- gaseous SiH2, name: silylene: ωB97X-D3(BJ) Hirshfeld charge on the Si atom 0.20 e, Hirshfeld charge on each H atom -0.10 e
- gaseous SiHBr2I, name: dibromoiodosilane: ωB97X-D3(BJ) Hirshfeld charge on the Si atom 0.25 e, Hirshfeld charge on the H atom -0.05 e, Hirshfeld charge on each Br atom -0.08 e, Hirshfeld charge on the I atom -0.04 e
- gaseous SiClBr2I⁺, doublet, cation of: dibromochloroiodosilane: ωB97X-D3(BJ) Hirshfeld charge on the Si atom 0.32 e, Hirshfeld charge on the Cl atom 0.03 e, least positive Hirshfeld charge on one Br atom 0.09 e, most positive Hirshfeld charge on one Br atom 0.15 e, Hirshfeld charge on the I atom 0.41 e, Hirshfeld spin population on the Si atom 0.01
- gaseous SiF2(NH3)⁺, doublet, cation of: amminedifluorosilicon: ωB97X-D3(BJ) Hirshfeld charge on the Si atom 0.70 e, Hirshfeld charge on each F atom -0.13 e, Hirshfeld charge on the ammine ligand 0.57 e, Hirshfeld spin population on the Si atom 0.77, Hirshfeld spin population on each F atom 0.07, Hirshfeld spin population on the ammine ligand 0.10